DFT results

- clean Cu(110) surface after addition of 5.6 S/nm², recoil ejection of S from the surface, T = 0 K, cell area A = 0.72 nm², E_recoil = 5.351 eV, outward and ⊥ surface, outermost S bound to 5 substrate Cu atoms, single trajectory: r²SCAN molecular dynamics S restoring force (t = 9.41 fs) 2.44 eV/Å, S restoring force (t = 20.47 fs) 3.09 eV/Å, S restoring force (t = 34.8 fs) 2.13 eV/Å, S restoring force (t = 50.97 fs) 1.16 eV/Å, S restoring force (t = 75.64 fs) 0.58 eV/Å, S restoring force (t = 109.61 fs) 0.19 eV/Å